Simulation summary

monoclinic hafnium(IV) oxide (space group P2_1/c, #14), In-F pair (In_Hf–F_O), lowest-energy configuration for each charge state
functional: r2SCAN meta-GGA
remark: its two charges lie on unlike sites or axes; not checked against measurements
transition level above valence band (0/-2): 4.47 eV
pressure coefficient of the transition level's height above the valence band (0/-2): 20 meV/GPa
pressure coefficient of the transition level's depth below the conduction band (0/-2): -14 meV/GPa

4H-carborundum, Mg-F pair (Mg_Si–F_C), lowest-energy configuration for each charge state
functional: HSE06 hybrid DFT
remark: its two charges lie on unlike sites or axes; not checked against measurements
transition level above valence band (+1/-1): 1.90 eV
pressure coefficient of the transition level's height above the valence band (+1/-1): 4 meV/GPa
pressure coefficient of the transition level's depth below the conduction band (+1/-1): -2 meV/GPa